Calculated properties

formula, space group, system, theory, remark, result, lab value
YH₂(111)/Cd₂GeAs₄(100) interface, -, -, r²SCAN+rVV10 with HSE06 band edges, this method failed a lab check: a barrier's change between two metals on one substrate, n-type barrier height 0.14 eV; p-type barrier height 0.59 eV, -
RbTiO(PO₄) (RTP), #33, "Nb(Ti) defect, 4a site, fractional coordinates 0.13, 0.5, 0.57, growth limit where the defect forms most readily", r²SCAN with HSE06 band edges, -, ΔHf (EF = E_VBM + Eg/2) -1.56 eV, -
Zn₅Te₄S, #44, -, r²SCAN+rVV10, -, F_vib(200 K) -3 meV per atom, -
Nb3Cr2Ru, P4/mmm, -, DFT-r2SCAN, "metallic, and in good metals electrons carry most of the heat", K/μ 3.31; glass limit of κ_lat 1.0 W/m-K, -
Cu₂CdGeTeSe₃, #8, F(Te) defect, DFT-HSE06, further charges may be stable, trap level Et − Ev (+1/-1) 0.69 eV; trap depth Ec − Et (+1/-1) 0.10 eV, -
Li₂PdO₂(001)/trigonal GeO₂(10-10) heterostructure, -, -, r²SCAN+rVV10 with HSE06 band edges, -, valence band offset Ev(Li₂PdO₂) − Ev(GeO₂) 3.59 eV; conduction band offset Ec(Li₂PdO₂) − Ec(GeO₂) 1.36 eV, -
BaCaAu₂Zn₂, #164, Mössbauer signal from 197Au nuclei, DFT-r2SCAN, -, Mössbauer quadrupole splitting of gold 2.24 mm/s; EFG tensor eigenvalue Vzz for Au 21.1 ×10²¹ V/m²; EFG asymmetry parameter η at the Au site 0.00, -
NdVO4, I41/amd, on the r2SCAN structure, G0W0@r²SCAN, 4f levels left out, calculated smallest valence-to-conduction band separation at the same k-point 4.95 eV, "optical gap = 3.72 eV (zircon, single crystal, 298 K, UV-vis absorption)"